Formula	Case	Functional	Remark	N 1s XPS peak position on a binding-energy scale zeroed at the adsorbate-free surface's vacuum level and calibrated with one measured line [eV]
dried amorphous SiO2, with strained, exposed Si and 1.4 free OH per nm²	N atom (bonded to 2 C and Si, and to Si of the surface) of intact adsorbed SiMe3(NMe2), coverage 0.69 per nm²	r²SCAN ΔSCF on r²SCAN+rVV10 geometries	its lab check passed, but had no case like this; one small patch, and a learned potential made the glass; the surface is metastable, as it has a lower form	406.12